First-principles data

1. HfZrO4 (I-4m2), (100) surface, 4.0 Å film: GGA-PBE mean distance to the nearest neighbour 2.010 Å, distance between the film's outermost nuclei 3.856 Å, shortest distance between two atoms 1.955 Å
2. As$_{2}$Au$_{2}$Co$_{2}$Y (Pm): GGA-PBEsol formation energy -0.35 eV per atom
3. (001) bct indium metal surface, film 4.3 angstroms in thickness: GGA-PBE (remark: doubtful) density of states within about 0.2 eV of the Fermi level 0.738 states/eV per atom
4. (10$\bar{1}$1) Al$_{4}$Cd surface (R$\bar{3}$m), film 10.0 angstroms in thickness: GGA-PBEsol surface energy 0.88 J/m²
5. B$_{2}$BrLaO$_{4}$ (P$\bar{1}$): MACE-MPA-0 (machine-learned potential) formation energy -2.83 eV per atom
6. Se$_{6}$SnTiZr, I$_\text{Se}$ (next to 2 Sn and 1 Ti) in a sheet, with 16.7% iodine: GGA-PBEsol density of states within about 0.4 eV of the Fermi level 0.281 states/eV per atom
7. Nb2CO (P-6m2), (11-20) surface, 7.5 Å film: SevenNet-0 (machine-learned potential) surface energy 1.63 J/m²
8. Hf$_{3}$P$_{8}$Si$_{3}$ (C2), P$_\text{Si}^{0}$ (4-fold site), supercell size: 28 atoms, reference: pure elements: GGA-PBEsol formation energy 0.42 eV